Computed values

MACE-MPA-0 (machine-learned potential) run on HgZnTe2 (R3m) (remark: without LO-TO splitting) finished: highest zone-center phonon = 157 cm-1
PBEsol run on CoAl₃ (Pm3̄m), uniaxial [111] strain of -1.2% (remark: without LO-TO splitting) finished: highest zone-center phonon = 418 cm-1
PET-MAD-S 1.6 (machine-learned potential) run on Sc₄Ga₃AlN₈ (P4̄) (remark: without LO-TO splitting) finished: highest zone-center phonon = 714 cm-1
r2SCAN run on NiHg4 (Im-3m), at 6 GPa (remark: without LO-TO splitting) finished: highest zone-center phonon = 246 cm-1